BrCsF2 [P63/mmc] was studied in CAM-B3LYP+SOC, where its theoretical smallest direct gap equals 7.938 eV.

Within r2SCAN, AgPt2Y [I4/mmm] is found to have a resistivity from phonons at 300 K (in the basal plane) of 8.862 μΩ cm, a resistivity from phonons at 300 K (along c) of 8.858 μΩ cm, an electron-phonon coupling constant λ of 0.179 and an electrons' mean free path at 300 K of 20.53 nm.